Simulation summary

Au2SnSb (R-3m) was studied in HSE12s, where its bulk modulus B equals 83 GPa.